Computed values

formula, symmetry, system, method, remark, result
La3Tl2Al, C2/m, -, HSE03, -, volume 30.3 A^3/atom
ZrHgSe2, R3m, -, PET-MAD-S 1.6 (machine-learned potential), without LO-TO splitting, highest Γ-point phonon frequency 257 cm⁻¹
Hf2AgCu, P4mm, -, GGA-PBEsol, -, density of states within about 0.2 eV of the Fermi energy 0.530 states/eV per atom; average v_F 4.829 10⁵ m/s; Hill shear modulus 59.19 GPa; Hill Young's modulus E_H 155.0 GPa; elastic constant C11 186.9 GPa; elastic constant C12 102.7 GPa
TiPtSSe3, P3m1, -, r2SCAN+rVV10, -, formation enthalpy -0.89 eV per atom
Cd3Hg2S4Te, Imm2, -1.5% biaxial strain in the (100) plane, r²SCAN, -, theoretical minimum direct band gap 0.310 eV
HfSH2, R-3m, -, SCAN+rVV10, -, theoretical minimum direct band gap 1.304 eV
SrAl4S7, C2/c, +1% uniaxial strain along [010], PET-MAD-S 1.6 (machine-learned potential), -, "strain energy per atom 0.433 meV atom⁻¹; σ (uniaxial, tension positive) 0.569 GPa"
HgSnSbBi, R3m, -, GGA-PBEsol, -, volume 36.4 A^3/atom
SnInAsSe, P3m1, -, PET-OMAD-S+D3(BJ) (machine-learned potential), without LO-TO splitting, highest Γ-point phonon frequency 225 cm⁻¹
CdTl4P4S, R3m, at 1.5 GPa, r2SCAN+SOC, -, volume 26.3 A^3/atom
K4SeSO6, P3m1, "-3% biaxial strain in the (0001) plane, other dimensions held", HSE06, -, theoretical bandgap energy 5.86 eV
Ga2AsN, Cm, -, r2SCAN+rVV10, -, volume 16.1 A^3/atom
barium digermanate, C2/c, -, DD-RSH-CAM, -, theoretical bandgap energy 5.71 eV
InGa2Zn, P4/mmm, -, OFR2, -, theoretical bandgap energy 0.00 eV
NaRhTe2, R3m, -, HSE06, -, m_e* 0.22 mₑ
GeTe3, P4/mmm, -, SevenNet-0 (machine-learned potential), -, formation enthalpy -0.01 eV per atom